Compound  Space group  Functional  Result
SrZn2(AsO4)2  P21/c  DFT (r2SCAN)  κ-weighted median phonon MFP (r2SCAN, BTE, 300 K) 17.1 nm; four-phonon scattering rate of heat-carrying phonons normalized to their total rate at 300 K (Boltzmann equation, r2SCAN functional) 28.8 %
CaMgB4  P6/mmm  DFT (r2SCAN)  volume per atom 10.8 Å3/atom